Task: estimate the DFT-r2SCAN result for the oxygen vacancy with 2 adjacent Hf replaced by 2 La near the interface between amorphous HfO2 and amorphous In2O3 (1.0 Å into the amorphous HfO2 from interface 1) (remark: one site in one model; the same calculation in HSE06 missed its lab check).
Answer: Et − Ev (+2/0), a-In2O3 0.55 eV